Calculated properties

* rhombohedral RuGaCl6 (R-3): HSE cell length a 6.021 angstrom, c lattice constant 16.05 angstrom, mass density 3.791 g/cm^3, average distance from each atom to its closest neighbor 2.371 angstrom, shortest Ga–neighbor distance in the first coordination shell 2.394 angstrom, maximum first-shell bond length around gallium 2.394 angstrom